PBEsol on rescaled r2SCAN geometries gives a freestanding 0.55 nm (001) film of zirconium disilicide (ZrSi<sub>2</sub>) (space group Cmcm, orthorhombic) (3-monolayer film, J ∥ [100], 300 K) (remark: not checked against measurements) a ballistic conductance per width (Fermi level shifted by -0.2 eV) of 4.74 G₀/nm, a ballistic conductance per width (Fermi level shifted by -0.1 eV) of 4.97 G₀/nm, a ballistic conductance per width (Fermi level shifted by +0.1 eV) of 5.30 G₀/nm and a ballistic conductance per width (Fermi level shifted by +0.2 eV) of 4.86 G₀/nm.
DFT-r2SCAN gives a freestanding 1.24 nm (010) film of titanium disilicide (TiSi<sub>2</sub>) (space group Fddd, orthorhombic) (at 300 K with current in the [100] direction, ordered oxygen adatoms on the upper surface at 4.9 per nm², 18 atomic planes, both surfaces ending in silicon and cut 0.72 Å above the nearest underlying titanium plane, axes a, b, c in order of increasing length) (remark: not checked against measurements) a ballistic conductance per width of 8.38 G₀/nm, a ballistic conductance per cross-sectional area of 0.526 ×10¹⁵ S/m², a ratio to the bulk's ballistic conductance per area of 0.786, a ratio to the bulk's conductivity (at the same constant relaxation time) of 0.563 and a ratio to the clean film's ballistic conductance (along the same crystal direction) of 0.909.
RPBE on rescaled r2SCAN geometries gives a freestanding 0.61 nm (001) film of palladium monosilicide (PdSi) (space group Pnma, orthorhombic) (atomic layers: 8, termination: Si on Pd (both faces), unrelaxed first interlayer spacing: 0.73 Å, temperature: 300 K, current direction: [100]) (remark: not checked against measurements) a ballistic conductance per width (Fermi level shifted by -0.2 eV) of 3.59 G₀/nm, a ballistic conductance per width (Fermi level shifted by -0.1 eV) of 3.23 G₀/nm, a ballistic conductance per width (Fermi level shifted by +0.1 eV) of 4.07 G₀/nm and a ballistic conductance per width (Fermi level shifted by +0.2 eV) of 3.67 G₀/nm.
PBEsol + non-self-consistent spin-orbit coupling on rescaled r2SCAN geometries gives a freestanding 0.59 nm (001) film of tantalum arsenide (TaAs) (space group I4<sub>1</sub>md, tetragonal) (4 atomic layers thick, inequivalent surfaces, Ta-terminated top covered by an ordered oxygen overlayer at 8.4 atoms nm⁻², T = 300 K, current ∥ the less conductive in-plane ⟨100⟩ axis) (remark: not checked against measurements) a ballistic conductance per width of 2.95 G₀/nm, a ballistic conductance per cross-sectional area of 0.393 ×10¹⁵ S/m², a ratio to the bulk's ballistic conductance per area of 11.9 and a ratio to the bulk's conductivity (at the same constant relaxation time) of 13.4.